Relaxed structures from a DFT study of these cases:
- an As vacancy with added NH near the interface of Al2O3 on As-terminated In0.5Ga0.5As(001)
- an As vacancy near the interface of Al2O3 on As-terminated In0.5Ga0.5As(001)

They can include metastable forms and reference structures, such as a clean host or a free molecule. Learned potentials proposed many of the starting structures, and made any amorphous part.

A periodic cell (Al58As55Ga24H5In24NO81, charge +1), relaxed in r2SCAN:
248
Lattice="11.849 0 0 0 11.7451 0 -0.5169 -0.4714 31.2563" pbc="T T T"
As 0.925 0.715 0.225
As 7.959 2.061 0.242
As 4.139 4.703 0.21
As 8.116 7.73 0.26
As 10.641 4.819 0.417
H 5.249 5.723 0.413
As 0.664 6.486 0.523
As 3.464 9.332 0.63
As 9.602 9.687 0.65
In 11.801 2.736 1.572
In 5.787 8.711 1.568
Ga 2.645 11.445 1.609
In 5.723 2.921 1.698
Ga 8.526 -0.009 1.762
Ga 2.624 5.696 1.92
Ga 9.002 5.926 1.874
In 11.685 8.597 1.911
As 4.101 1.283 3.027
As 10.087 1.37 3.129
As 7.386 4.401 3.129
As 4.185 7.176 3.197
As 7.254 10.156 3.225
As 1.415 4.093 3.313
As 1.398 10.118 3.323
As 10.128 7.269 3.537
Ga 8.69 2.815 4.594
Ga 2.844 2.702 4.696
In 5.712 5.702 4.711
Ga 2.808 8.619 4.693
In 5.656 11.646 4.657
In 11.592 11.606 4.69
In 11.718 5.624 4.792
Ga 8.648 8.737 4.793
As 7.325 1.343 6.1
As 1.419 1.278 6.165
As 4.168 4.182 6.185
As 10.021 4.212 6.183
As 1.455 7.162 6.188
As 7.283 7.208 6.191
As 4.13 10.129 6.164
As 10.041 10.168 6.227
Ga 8.675 -0.098 7.625
In 11.665 2.763 7.633
Ga 2.79 5.673 7.622
Ga 8.671 5.731 7.626
In 11.669 8.638 7.632
Ga 2.765 11.557 7.645
In 5.766 2.752 7.665
In 5.713 8.68 7.675
As 4.151 1.272 9.121
As 10.047 1.321 9.116
As 1.406 4.25 9.106
As 7.325 4.268 9.13
As 4.126 7.145 9.099
As 10.045 7.186 9.107
As 1.411 10.098 9.129
As 7.339 10.165 9.11
Ga 2.773 2.757 10.54
In 5.775 -0.144 10.628
In 11.666 -0.145 10.566
Ga 8.703 2.806 10.573
In 5.692 5.701 10.606
In 11.623 5.697 10.576
Ga 2.76 8.577 10.567
Ga 8.7 8.694 10.568
As 1.392 1.355 12.031
As 7.315 7.199 12.018
As 4.191 10.02 11.995
As 7.35 1.391 12.102
As 4.107 4.186 12.076
As 10.08 4.194 12.084
As 1.354 7.15 12.07
As 10.08 10.161 12.062
Ga 2.816 -0.201 13.306
Ga 8.658 5.698 13.425
Ga 8.812 -0.013 13.523
Ga 2.621 5.558 13.502
In -0.202 8.673 13.547
In -0.158 2.787 13.64
In 5.726 2.803 13.636
In 5.766 8.618 13.581
As 4.037 1.193 14.904
As 4.021 7.02 14.869
As 9.976 7.137 14.903
As 7.452 10.244 14.896
As 1.447 10.27 14.866
As 7.34 4.368 15.067
As 10.204 1.308 15.226
As 1.419 4.141 15.245
Ga 2.728 8.649 16.146
In 5.799 -0.059 16.328
Ga 8.885 8.828 16.337
Ga 8.763 2.928 16.493
In 5.48 5.598 16.527
In 11.529 5.723 16.454
Ga 2.641 2.198 16.708
In 0.168 -0.105 16.763
As 4.761 9.479 17.424
As 0.749 7.914 17.518
As 6.63 7.866 17.478
As 4.533 3.419 17.748
H 8.495 0.336 17.775
N 1.665 1.02 17.831
As 7.396 1.375 17.84
As 10.762 9.53 17.979
As 9.966 4.544 18.25
H 1.187 7.664 18.945
H 4.389 9.581 18.894
Al 2.992 3.97 19.388
O 9.651 -0.219 19.719
Al 1.518 1.07 19.675
O 1.399 4.696 19.736
Al -0.174 3.784 19.848
O 6.855 5.938 19.81
O -0.031 2.012 19.869
Al 6.905 7.888 19.902
Al 8.609 5.738 19.957
O 6.933 9.683 20.127
O 4.653 0.34 20.201
Al 7.484 1.77 20.285
O 2.743 2.383 20.282
O 8.752 7.522 20.37
Al 10.443 1.082 20.481
O 9.156 2.356 20.531
O 3.805 5.189 20.515
Al 8.383 10.683 20.483
Al 4.453 1.962 20.636
O 6.076 2.785 20.693
Al 5.743 10.907 20.766
O 1.115 -0.164 20.914
Al 5.445 5.793 20.855
Al 2.128 5.861 21.016
O 7.233 0.184 21.061
O 5.429 7.575 21.051
O 2.64 7.543 21.371
O 11.154 3.887 21.587
O 8.728 4.993 21.585
O 0.386 6.425 21.58
Al 9.867 8.253 21.62
O -0.288 8.929 21.751
O 9.146 9.874 21.85
Al 9.333 3.365 22.01
Al 4.122 8.37 22.008
O 4.766 10.083 22.038
Al 0.687 10.472 22.178
O 10.562 0.783 22.254
Al 1.087 7.911 22.335
O 4.307 2.699 22.384
Al 6.11 3.349 22.425
O 6.208 5.159 22.372
O 1.982 4.8 22.495
O 7.767 2.598 22.613
Al 0.176 5.033 22.616
Al 2.722 3.293 22.913
Al 7.901 5.929 22.903
O 1.969 9.472 22.926
O 9.302 7.179 22.956
Al 9.767 10.85 23.188
Al 11.41 1.903 23.339
O 1.254 2.449 23.355
Al 4.798 11.013 23.606
O 5.886 0.793 23.692
O 10.087 3.048 23.673
O 4.098 7.753 23.7
O -0.383 10.747 23.721
O 8.501 0.042 23.971
Al 7.487 1.49 23.965
O 1.219 7.395 24.049
O 3.543 0.543 24.14
O 7.09 7.122 24.172
O 6.05 3.189 24.264
O -0.398 5.215 24.307
O 8.282 4.885 24.371
O 6.159 10.074 24.382
Al 4.648 1.949 24.473
Al 2.572 8.634 24.531
O 9.094 9.464 24.5
Al 8.826 7.739 24.591
O 3.258 3.324 24.662
Al 5.399 7.216 24.763
O 3.78 9.992 24.839
Al 9.945 4.355 24.902
O -0.07 1.398 25.012
Al 7.759 10.478 24.961
Al 6.657 4.621 25.099
Al -0.137 -0.314 25.338
Al 1.487 2.361 25.266
O 5.119 5.517 25.268
Al 0.801 6.186 25.284
Al 3.029 -0.293 25.687
O 7.9 1.679 25.764
Al 3.61 4.656 25.841
O 2.442 5.903 25.906
O 9.584 6.968 25.923
O 1.357 10.735 25.894
Al 5.357 9.865 25.999
O 2.466 1.296 26.308
O 4.963 1.959 26.273
O 0.96 3.646 26.282
O 5.349 8.108 26.301
O 2.245 8.444 26.294
O 10.306 0.007 26.434
O 9.853 3.476 26.429
Al 9.552 1.667 26.551
O 7.155 10.254 26.593
O 6.81 4.081 26.742
Al 6.579 2.313 26.775
O 0.291 6.746 26.881
O 4.433 11.11 26.881
Al 10.566 7.558 27.247
O 11.151 9.252 27.249
Al 1.143 9.554 27.323
O 3.526 3.862 27.457
Al 2.134 6.984 27.463
Al 3.51 2.041 27.561
Al 1.097 3.648 28.009
Al 5.21 7.614 28.033
Al 10.643 10.831 27.966
O 3.836 6.516 28.212
O 9.4 1.912 28.326
Al 9.696 3.695 28.285
Al 6.759 4.842 28.34
O 8.451 8.437 28.338
Al 7.727 9.998 28.259
O 0.486 11.138 28.344
O 6.925 2.013 28.436
O 6.595 6.579 28.413
O 1.876 2.133 28.644
O 1.783 8.448 28.641
O 11.347 4.088 28.708
O 8.468 4.9 28.748
O 1.674 5.298 28.7
O 9.077 11.1 28.722
Al 4.77 11.209 28.653
O 10.352 6.739 28.833
O 4.71 9.149 28.776
O 4.48 1.331 28.906
Al 3.622 4.894 28.985
O 6.57 11.149 29.004
Al 8.452 6.843 29.101
Al 8.025 0.789 29.205
O 5.436 4.091 29.218
O 2.99 11.035 29.185
Al 1.563 0.451 29.356
Al -0.092 5.715 29.38
Al 3.065 9.27 29.58
Al 5.692 2.35 29.713
H 9.526 9.422 30.482

A periodic cell (Al58As55Ga24H5In24NO81, charge +1), relaxed in r2SCAN:
248
Lattice="11.849 0 0 0 11.7451 0 -0.5169 -0.4714 31.2563" pbc="T T T"
As 0.923 0.723 0.224
As 7.957 2.061 0.244
As 4.141 4.714 0.218
As 8.114 7.738 0.26
As 10.646 4.837 0.424
H 5.251 5.735 0.417
As 0.671 6.501 0.524
As 3.46 9.34 0.635
As 9.599 9.696 0.65
In 11.803 2.747 1.569
In 5.785 8.721 1.565
Ga 2.643 11.457 1.608
In 5.721 2.933 1.697
Ga 8.523 0 1.761
Ga 2.624 5.71 1.923
Ga 9 5.941 1.875
In 11.684 8.611 1.907
As 4.097 1.298 3.026
As 10.085 1.384 3.126
As 7.384 4.414 3.127
As 4.182 7.191 3.201
As 7.249 10.169 3.225
As 1.413 4.106 3.313
As 1.393 10.133 3.322
As 10.126 7.286 3.536
Ga 8.687 2.83 4.589
Ga 2.84 2.717 4.694
In 5.71 5.715 4.708
Ga 2.802 8.636 4.691
In 11.588 11.622 4.687
In 5.651 11.661 4.653
In 11.713 5.638 4.788
Ga 8.643 8.753 4.789
As 7.318 1.362 6.095
As 1.412 1.296 6.164
As 4.16 4.201 6.183
As 10.013 4.229 6.181
As 1.447 7.182 6.183
As 7.276 7.226 6.189
As 4.121 10.149 6.163
As 10.034 10.187 6.224
Ga 8.666 -0.078 7.618
In 11.656 2.781 7.629
Ga 2.781 5.695 7.614
Ga 8.662 5.749 7.622
In 11.659 8.656 7.625
Ga 2.759 11.58 7.644
In 5.76 2.772 7.658
In 5.701 8.697 7.668
As 4.141 1.305 9.119
As 10.033 1.343 9.112
As 1.394 4.278 9.098
As 7.314 4.289 9.127
As 4.116 7.16 9.097
As 10.034 7.207 9.102
As 1.402 10.117 9.122
As 7.32 10.191 9.098
Ga 2.763 2.799 10.533
Ga 8.674 8.713 10.549
In 5.768 -0.11 10.622
In 11.658 -0.122 10.553
Ga 8.69 2.83 10.57
In 5.68 5.717 10.607
In 11.609 5.717 10.572
Ga 2.75 8.599 10.556
As 1.376 1.397 12.009
As 7.296 7.224 12.012
As 4.178 10.049 11.979
As 10.044 10.196 12.031
As 7.334 1.425 12.105
As 4.101 4.209 12.093
As 10.061 4.221 12.082
As 1.346 7.173 12.064
Ga 2.812 -0.151 13.266
Ga 8.629 5.718 13.424
Ga 8.802 0.024 13.521
Ga 2.61 5.587 13.511
In 11.579 8.677 13.493
In -0.169 2.817 13.632
In 5.776 8.685 13.568
In 5.71 2.814 13.666
As 1.334 10.376 14.775
As 4.034 1.174 14.915
As 4.033 7.092 14.867
As 9.954 7.147 14.901
As 7.46 10.273 14.888
As 7.306 4.412 15.081
As 10.187 1.349 15.221
As 1.415 4.161 15.24
Ga 2.45 8.599 15.881
Ga 8.865 8.844 16.33
In 5.734 -0.17 16.353
In 11.48 5.689 16.446
Ga 8.721 2.938 16.496
In 5.465 5.67 16.568
Ga 2.645 2.205 16.706
In 0.131 -0.06 16.784
H 3.765 9.139 17.194
As 0.667 7.919 17.462
As 6.69 7.92 17.504
As 4.532 3.456 17.723
H 8.467 0.345 17.756
N 1.664 1.033 17.832
As 7.352 1.372 17.802
As 5 9.635 18.017
As 10.735 9.556 17.966
As 9.966 4.509 18.26
H 1.295 7.766 18.83
Al 3.008 3.962 19.395
O 9.648 -0.231 19.728
Al 1.53 1.062 19.684
O 1.41 4.687 19.739
O 6.875 5.899 19.821
O -0.027 1.996 19.873
Al -0.158 3.768 19.854
Al 6.947 7.844 19.925
Al 8.63 5.706 19.972
O 4.608 0.329 20.238
Al 7.465 1.75 20.243
O 6.993 9.625 20.185
O 2.754 2.382 20.287
O 8.789 7.482 20.388
Al 10.436 1.075 20.484
O 9.138 2.34 20.529
O 3.819 5.165 20.532
Al 8.387 10.678 20.515
Al 4.446 1.94 20.694
O 6.066 2.769 20.706
Al 5.699 10.836 20.681
O 1.125 -0.173 20.919
Al 5.466 5.759 20.868
O 7.191 0.163 21.004
Al 2.139 5.844 21.026
O 5.462 7.534 21.072
O 2.651 7.526 21.371
O 11.162 3.868 21.59
O 8.744 4.971 21.602
O 0.394 6.412 21.583
Al 9.883 8.238 21.635
O -0.274 8.916 21.751
O 9.171 9.865 21.866
Al 9.334 3.337 22.017
Al 4.146 8.342 21.998
O 4.772 10.053 22.026
Al 0.699 10.46 22.18
O 10.562 0.781 22.258
Al 1.101 7.898 22.336
O 4.31 2.686 22.416
Al 6.126 3.327 22.44
O 6.225 5.134 22.389
O 1.985 4.789 22.506
O 7.777 2.579 22.632
Al 0.176 5.022 22.62
Al 2.726 3.289 22.936
Al 7.915 5.912 22.915
O 1.973 9.459 22.933
O 9.315 7.165 22.971
Al 9.78 10.841 23.202
Al 11.417 1.894 23.345
O 1.261 2.437 23.367
Al 4.811 10.996 23.586
O 5.894 0.778 23.702
O 10.097 3.039 23.68
O 4.106 7.737 23.699
O -0.369 10.743 23.725
O 8.507 0.027 23.976
Al 7.494 1.474 23.979
O 3.551 0.528 24.137
O 1.229 7.38 24.05
O 7.1 7.108 24.181
O 6.058 3.173 24.281
O -0.392 5.205 24.313
O 8.291 4.872 24.384
O 6.167 10.054 24.375
Al 4.653 1.933 24.478
Al 2.584 8.62 24.527
O 9.106 9.451 24.515
Al 8.833 7.727 24.602
O 3.261 3.314 24.679
Al 5.407 7.206 24.764
O 3.79 9.979 24.835
Al 9.953 4.344 24.909
O -0.068 1.39 25.021
Al 7.764 10.461 24.96
Al 6.663 4.612 25.105
Al -0.127 -0.322 25.344
Al 1.49 2.351 25.278
O 5.126 5.508 25.275
Al 0.807 6.177 25.288
Al 3.038 -0.306 25.683
O 7.91 1.665 25.774
Al 3.619 4.648 25.851
O 2.446 5.889 25.913
O 9.59 6.953 25.933
O 1.366 10.725 25.898
Al 5.36 9.855 25.992
O 2.473 1.282 26.311
O 4.968 1.944 26.28
O 0.961 3.632 26.294
O 5.354 8.099 26.304
O 2.253 8.432 26.293
O 10.314 -0.003 26.44
O 9.86 3.466 26.437
Al 9.562 1.657 26.558
O 7.156 10.247 26.592
O 6.814 4.072 26.749
Al 6.585 2.304 26.776
O 0.297 6.736 26.887
O 4.437 11.095 26.882
Al 10.573 7.549 27.252
O 11.159 9.242 27.252
Al 1.151 9.543 27.322
O 3.533 3.852 27.466
Al 2.142 6.975 27.464
Al 3.516 2.03 27.563
Al 1.1 3.638 28.019
Al 5.215 7.606 28.035
Al 10.649 10.819 27.969
O 3.842 6.507 28.215
O 9.407 1.904 28.334
Al 9.7 3.688 28.289
Al 6.763 4.833 28.346
O 8.456 8.431 28.338
Al 7.731 9.991 28.257
O 0.492 11.127 28.349
O 6.931 2.005 28.438
O 6.6 6.571 28.418
O 1.882 2.124 28.648
O 1.79 8.439 28.642
O 11.35 4.08 28.719
O 1.68 5.288 28.708
O 9.082 11.091 28.723
Al 4.775 11.199 28.653
O 8.472 4.892 28.754
O 10.356 6.732 28.838
O 4.716 9.139 28.783
O 4.484 1.321 28.909
Al 3.626 4.887 28.99
O 6.576 11.142 29.006
Al 8.455 6.836 29.1
Al 8.031 0.781 29.206
O 5.441 4.082 29.228
O 2.996 11.027 29.188
Al 1.568 0.442 29.356
Al -0.087 5.711 29.382
Al 3.069 9.263 29.582
Al 5.698 2.34 29.712
H 9.518 9.433 30.482

A periodic cell (Al58As55Ga24H5In24NO81, charge +1), relaxed in r2SCAN:
248
Lattice="11.849 0 0 0 11.7451 0 -0.5169 -0.4714 31.2563" pbc="T T T"
As 0.927 0.71 0.227
As 7.96 2.057 0.247
As 4.138 4.699 0.212
As 8.119 7.729 0.261
As 10.639 4.811 0.42
H 5.248 5.719 0.422
As 0.661 6.479 0.522
As 3.464 9.326 0.631
As 9.604 9.685 0.652
In 11.801 2.729 1.574
In 5.787 8.705 1.564
Ga 2.644 11.438 1.612
In 5.722 2.915 1.697
Ga 8.525 -0.014 1.761
Ga 2.621 5.69 1.919
Ga 9.001 5.919 1.875
In 11.686 8.589 1.911
As 4.101 1.276 3.028
As 10.086 1.363 3.13
As 7.384 4.393 3.131
As 4.185 7.169 3.196
As 7.253 10.149 3.224
As 1.415 4.086 3.313
As 1.398 10.109 3.327
As 10.128 7.262 3.537
Ga 8.689 2.805 4.594
Ga 2.843 2.694 4.694
In 5.709 5.694 4.71
Ga 2.812 8.609 4.694
In 5.655 11.637 4.655
In 11.589 11.596 4.69
In 11.715 5.614 4.79
Ga 8.646 8.729 4.79
As 7.324 1.331 6.1
As 1.418 1.268 6.162
As 4.166 4.173 6.186
As 10.021 4.201 6.184
As 1.457 7.148 6.186
As 7.282 7.199 6.19
As 4.133 10.118 6.167
As 10.037 10.158 6.228
Ga 8.669 -0.111 7.628
In 11.665 2.749 7.633
Ga 2.787 5.658 7.625
Ga 8.669 5.721 7.622
In 11.672 8.628 7.62
Ga 2.766 11.549 7.64
In 5.765 2.739 7.661
In 5.718 8.669 7.68
As 4.153 1.259 9.12
As 10.044 1.308 9.116
As 1.41 4.226 9.114
As 7.325 4.255 9.124
As 4.123 7.134 9.098
As 10.055 7.173 9.095
As 1.407 10.093 9.12
As 7.34 10.154 9.123
In 5.767 -0.154 10.639
In 11.661 -0.16 10.563
Ga 2.777 2.731 10.553
Ga 8.698 2.793 10.57
In 5.68 5.675 10.598
In 11.62 5.677 10.568
Ga 2.76 8.58 10.553
Ga 8.723 8.681 10.561
As 1.382 1.328 12.046
As 1.353 7.146 12.047
As 7.336 7.168 11.977
As 4.167 10.017 12.004
As 7.35 1.383 12.103
As 4.109 4.162 12.085
As 10.083 4.175 12.081
As 10.098 10.144 12.077
Ga 8.651 5.668 13.414
Ga 2.786 11.523 13.35
Ga 8.82 -0.02 13.52
Ga 2.617 5.569 13.473
In 5.816 8.616 13.515
In -0.148 2.786 13.647
In -0.188 8.635 13.555
In 5.722 2.773 13.658
As 4.121 6.966 14.807
As 4.036 1.159 14.925
As 9.932 7.147 14.884
As 7.416 10.263 14.855
As 1.459 10.177 14.958
As 7.351 4.338 15.068
As 10.219 1.291 15.225
As 1.448 4.155 15.236
Ga 3.268 8.891 15.937
Ga 8.749 8.807 16.295
In 5.694 -0.225 16.382
In 11.461 5.656 16.36
Ga 8.744 2.876 16.5
In 5.545 5.612 16.553
Ga 2.666 2.154 16.738
In 0.15 -0.118 16.799
As 6.608 7.901 17.485
H 8.43 0.287 17.749
As 4.528 3.434 17.75
H 1.62 8.576 17.726
As 7.336 1.334 17.802
As 0.275 7.863 17.828
As 4.722 9.489 17.786
N 1.655 1.001 17.852
As 10.467 9.642 17.982
As 9.962 4.531 18.252
H 0.416 7.512 19.29
Al 2.995 3.985 19.397
O 9.606 -0.141 19.74
Al 1.517 1.079 19.699
O 1.402 4.72 19.74
O 6.857 5.926 19.814
O -0.03 2.031 19.877
Al -0.168 3.803 19.858
Al 6.913 7.881 19.897
Al 8.608 5.734 19.967
O 6.945 9.669 20.136
O 4.608 0.353 20.206
Al 7.476 1.761 20.241
O 2.737 2.403 20.291
O 8.763 7.514 20.377
Al 10.427 1.133 20.498
O 9.13 2.395 20.533
O 3.809 5.192 20.529
Al 8.369 10.698 20.483
Al 4.451 1.972 20.65
O 6.08 2.785 20.697
Al 5.701 10.886 20.698
O 1.103 -0.154 20.927
Al 5.454 5.79 20.867
O 7.189 0.186 21.027
Al 2.136 5.868 21.034
O 5.445 7.567 21.063
O 2.638 7.552 21.373
O 11.154 3.897 21.595
O 8.731 5.005 21.6
O 0.389 6.429 21.593
Al 9.855 8.267 21.631
O -0.292 8.933 21.747
O 9.151 9.896 21.846
Al 9.322 3.376 22.027
Al 4.132 8.372 21.995
O 4.759 10.086 22.022
Al 0.681 10.477 22.184
O 10.547 0.817 22.265
Al 1.087 7.919 22.341
O 4.309 2.708 22.392
Al 6.117 3.347 22.431
O 6.212 5.158 22.385
O 1.984 4.807 22.508
O 7.772 2.609 22.641
Al 0.176 5.038 22.629
Al 2.724 3.299 22.922
Al 7.899 5.94 22.913
O 1.957 9.48 22.934
O 9.298 7.191 22.965
Al 9.763 10.877 23.183
Al 11.408 1.925 23.35
O 1.253 2.461 23.362
Al 4.801 11.02 23.588
O 5.885 0.799 23.704
O 10.09 3.072 23.686
O 4.096 7.761 23.695
O -0.389 10.765 23.717
O 8.496 0.052 23.976
Al 7.483 1.498 23.981
O 3.541 0.551 24.136
O 1.22 7.403 24.055
O 7.088 7.133 24.179
O 6.045 3.194 24.276
O -0.397 5.228 24.319
O 8.28 4.899 24.383
O 6.157 10.075 24.373
Al 4.647 1.953 24.479
Al 2.574 8.642 24.528
O 9.094 9.473 24.502
Al 8.823 7.75 24.599
O 3.257 3.328 24.671
Al 5.395 7.225 24.761
O 3.781 10 24.833
Al 9.942 4.375 24.917
O -0.071 1.409 25.019
Al 7.755 10.481 24.955
Al 6.652 4.63 25.103
Al -0.139 -0.305 25.337
Al 1.489 2.369 25.273
O 5.115 5.527 25.272
Al 0.801 6.199 25.292
Al 3.028 -0.287 25.682
O 7.902 1.686 25.776
Al 3.609 4.663 25.846
O 2.439 5.908 25.913
O 9.586 6.974 25.927
O 1.355 10.741 25.89
Al 5.353 9.873 25.99
O 2.466 1.299 26.312
O 4.963 1.961 26.281
O 0.96 3.649 26.292
O 5.345 8.117 26.301
O 2.249 8.451 26.294
O 10.308 0.018 26.438
O 9.852 3.488 26.44
Al 9.554 1.678 26.558
O 7.151 10.26 26.588
O 6.805 4.09 26.747
Al 6.578 2.322 26.781
O 0.291 6.755 26.892
O 4.428 11.112 26.881
Al 10.564 7.569 27.252
O 11.152 9.261 27.251
Al 1.144 9.561 27.32
O 3.527 3.867 27.462
Al 2.138 6.993 27.466
Al 3.512 2.045 27.563
Al 1.098 3.652 28.017
Al 5.211 7.623 28.032
Al 10.646 10.84 27.967
O 3.838 6.523 28.216
O 9.403 1.919 28.335
Al 9.697 3.703 28.294
Al 6.758 4.85 28.344
O 8.454 8.444 28.335
Al 7.729 10.005 28.252
O 0.49 11.146 28.345
O 6.927 2.024 28.443
O 6.596 6.588 28.415
O 1.785 8.457 28.642
O 1.878 2.138 28.65
O 11.349 4.096 28.715
O 1.678 5.305 28.705
O 9.079 11.105 28.722
Al 4.771 11.213 28.651
O 8.467 4.908 28.753
O 10.352 6.747 28.838
O 4.713 9.155 28.78
O 4.481 1.336 28.908
Al 3.624 4.901 28.988
O 6.573 11.156 29
Al 8.452 6.85 29.1
Al 8.026 0.794 29.205
O 5.437 4.099 29.226
O 2.994 11.041 29.193
Al 1.567 0.454 29.358
Al -0.087 5.727 29.374
Al 3.068 9.275 29.582
Al 5.691 2.356 29.716
H 9.526 9.421 30.484

A periodic cell (Al58As55Ga24H5In24NO81, charge -1), relaxed in r2SCAN:
248
Lattice="11.849 0 0 0 11.7451 0 -0.5169 -0.4714 31.2563" pbc="T T T"
As 0.942 0.741 0.207
As 7.943 2.063 0.215
As 4.136 4.722 0.202
As 8.118 7.741 0.256
As 10.64 4.83 0.416
H 5.241 5.748 0.406
As 0.662 6.496 0.501
As 3.461 9.348 0.613
As 9.595 9.704 0.647
In 11.801 2.746 1.57
In 5.779 8.72 1.563
Ga 2.644 11.462 1.602
In 5.719 2.945 1.677
Ga 8.511 0.007 1.751
Ga 2.618 5.712 1.91
Ga 9 5.941 1.873
In 11.684 8.608 1.896
As 4.098 1.307 3.025
As 10.074 1.384 3.126
As 7.377 4.417 3.128
As 4.171 7.194 3.202
As 7.239 10.175 3.224
As 1.407 4.114 3.313
As 1.387 10.136 3.318
As 10.125 7.289 3.535
Ga 8.678 2.831 4.601
Ga 2.834 2.724 4.701
In 5.701 5.718 4.716
Ga 2.794 8.641 4.703
In 11.575 11.619 4.697
In 5.64 11.665 4.664
In 11.706 5.641 4.802
Ga 8.635 8.752 4.795
As 7.306 1.363 6.109
As 1.4 1.302 6.166
As 4.153 4.205 6.196
As 10.006 4.229 6.193
As 1.438 7.184 6.198
As 7.267 7.23 6.199
As 4.112 10.152 6.178
As 10.02 10.181 6.237
Ga 8.645 -0.088 7.644
Ga 2.774 5.7 7.645
Ga 8.652 5.75 7.646
In 5.745 2.769 7.686
In 11.648 2.78 7.656
In 5.696 8.7 7.699
In 11.645 8.652 7.657
Ga 2.74 11.587 7.664
As 4.119 1.306 9.143
As 10.025 1.328 9.122
As 1.388 4.274 9.124
As 7.304 4.288 9.144
As 4.102 7.175 9.124
As 10.021 7.201 9.131
As 1.383 10.127 9.14
As 7.304 10.194 9.142
In 11.627 -0.139 10.602
Ga 2.748 2.795 10.592
Ga 8.678 2.809 10.59
In 5.665 5.718 10.635
In 11.607 5.714 10.613
Ga 2.734 8.623 10.602
Ga 8.673 8.716 10.607
In 5.719 -0.122 10.676
As 7.278 7.223 12.032
As 1.357 1.368 12.055
As 7.307 1.42 12.116
As 4.088 4.221 12.128
As 10.079 4.171 12.089
As 1.321 7.202 12.085
As 4.119 10.076 12.058
As 10.051 10.173 12.106
Ga 2.72 -0.167 13.426
Ga 8.643 5.683 13.396
Ga 2.633 5.672 13.534
Ga 8.756 0.012 13.556
In -0.203 8.719 13.631
In 5.722 8.656 13.612
In -0.207 2.727 13.701
In 5.71 2.819 13.705
As 3.969 7.15 14.938
As 9.933 7.122 14.861
As 7.394 10.26 14.908
As 4.02 1.221 14.973
As 1.361 10.328 15.026
As 7.313 4.441 15.06
As 1.352 4.24 15.196
As 10.143 1.26 15.275
Ga 8.732 8.722 16.33
Ga 2.804 8.827 16.337
In 5.644 -0.23 16.421
Ga 8.688 2.929 16.473
In 11.464 5.77 16.497
Ga 2.877 2.739 16.568
In 5.521 5.797 16.556
In -0.101 11.464 17.037
As 6.554 7.994 17.54
As 0.699 7.91 17.559
H 8.389 0.337 17.741
As 7.284 1.384 17.771
As 4.723 3.7 17.773
As 4.652 9.57 17.913
As 10.507 9.281 17.988
As 9.948 4.506 18.247
N 2.343 1.948 18.407
H 3.23 1.43 18.464
H 1.01 7.563 18.999
Al 1.113 0.748 19.268
Al 2.899 3.625 19.373
O 9.549 -0.242 19.71
O -0.142 1.952 19.74
O 1.411 4.587 19.718
Al -0.164 3.727 19.823
O 6.872 5.884 19.82
Al 6.904 7.828 19.929
Al 8.62 5.698 19.967
O 4.551 0.398 20.235
Al 7.423 1.746 20.197
O 6.926 9.611 20.175
Al 10.354 1.056 20.449
O 8.739 7.472 20.406
O 9.088 2.34 20.505
O 3.843 5.155 20.522
Al 8.305 10.664 20.51
Al 5.607 10.826 20.576
O 6.088 2.8 20.75
O 0.948 -0.274 20.756
Al 4.509 1.938 20.918
O 2.908 2.666 20.907
Al 5.455 5.723 20.86
O 7.105 0.162 20.961
Al 2.202 5.774 20.97
O 5.464 7.508 21.091
O 2.639 7.499 21.337
O 0.398 6.35 21.537
O 11.194 3.777 21.58
O 8.781 4.954 21.596
Al 9.845 8.243 21.618
O -0.305 8.859 21.73
O 9.141 9.878 21.856
Al 9.35 3.307 22.004
Al 4.124 8.325 21.96
O 4.729 10.057 21.978
Al 0.656 10.405 22.097
O 10.53 0.797 22.227
Al 1.089 7.837 22.285
O 6.273 5.139 22.412
Al 6.226 3.345 22.498
O 2.031 4.804 22.52
Al 0.237 4.962 22.584
O 7.823 2.544 22.657
O 4.533 2.613 22.652
Al 2.767 3.211 22.655
Al 7.95 5.907 22.9
O 1.947 9.443 22.876
O 9.299 7.178 22.968
Al 9.778 10.883 23.159
Al 11.454 1.91 23.275
O 1.287 2.451 23.29
Al 4.824 10.975 23.556
O 10.119 3.022 23.671
O 4.093 7.737 23.675
O -0.373 10.745 23.672
O 5.943 0.71 23.833
O 8.515 0.03 23.981
Al 7.511 1.49 24.037
O 1.226 7.375 24.023
O 3.562 0.521 24.091
O 7.104 7.062 24.224
O -0.366 5.19 24.276
O 6.157 9.956 24.322
Al 4.668 1.949 24.439
O 6.211 3.148 24.377
O 8.353 4.886 24.376
Al 2.568 8.622 24.474
O 9.096 9.445 24.511
O 3.243 3.297 24.632
Al 8.828 7.725 24.604
Al 5.391 7.199 24.738
O 3.781 9.977 24.803
Al 9.997 4.324 24.88
Al 7.735 10.445 24.903
O -0.013 1.406 24.952
Al 6.718 4.676 25.105
Al 1.563 2.397 25.173
O 5.129 5.492 25.242
Al 0.839 6.147 25.245
Al -0.1 -0.291 25.278
Al 3.039 -0.291 25.634
O 7.955 1.656 25.817
Al 3.615 4.622 25.778
O 2.478 5.902 25.891
O 9.589 6.968 25.943
Al 5.342 9.84 25.949
O 1.368 10.734 25.868
O 0.981 3.645 26.24
O 2.477 1.292 26.27
O 4.969 1.969 26.27
O 5.336 8.088 26.289
O 2.251 8.443 26.254
O 10.373 0.03 26.418
O 9.891 3.477 26.43
O 7.132 10.251 26.547
Al 9.598 1.67 26.558
Al 6.595 2.359 26.722
O 6.851 4.127 26.753
O 4.43 11.09 26.848
O 0.324 6.718 26.855
Al 10.618 7.543 27.216
O 11.173 9.241 27.233
Al 1.163 9.555 27.284
O 3.53 3.865 27.433
Al 2.168 6.991 27.414
Al 3.525 2.041 27.509
Al 10.665 10.827 27.928
Al 1.113 3.644 27.964
Al 5.226 7.617 28.021
O 3.849 6.526 28.212
Al 7.722 10.022 28.208
O 9.425 1.928 28.338
Al 9.712 3.711 28.27
O 0.504 11.123 28.34
O 6.935 2.047 28.4
Al 6.776 4.849 28.353
O 6.608 6.586 28.423
O 8.426 8.466 28.36
O 1.88 2.13 28.614
O 1.809 8.451 28.608
Al 4.778 11.218 28.61
O 11.367 4.097 28.691
O 1.694 5.288 28.687
O 9.085 11.117 28.664
O 8.489 4.916 28.761
O 10.376 6.757 28.815
O 4.731 9.153 28.77
O 4.48 1.334 28.877
Al 3.623 4.895 28.95
O 6.58 11.18 28.963
Al 8.465 6.861 29.079
Al 8.035 0.813 29.153
O 5.437 4.099 29.216
O 3.008 11.04 29.173
Al 1.579 0.454 29.321
Al -0.06 5.725 29.342
Al 3.081 9.275 29.554
Al 5.697 2.349 29.666
H 9.494 9.453 30.475
